DFT results

Calculations on LaCoNiAs2 (P4/nmm) with PBEsol yield a volume of 16.3 Å³/atom.

Calculations on SnReSe4 (P2/m) with optB88-vdW yield a volume of 24.5 Å³/atom.

Calculations on Pd5Zn (C2/m) with PBEsol yield a volume of 14.3 Å³/atom.

Calculations on ScS2 (P21/c) with PET-OMat-S (machine-learned potential) yield a volume of 17.6 Å³/atom.